Computed values

ThOPo (space group P4/nmm), sheet, 2 layers / HSE06+D3(BJ) / theoretical smallest direct gap: 1.256 eV / hole mass (harmonic mean over directions): 0.237 m_e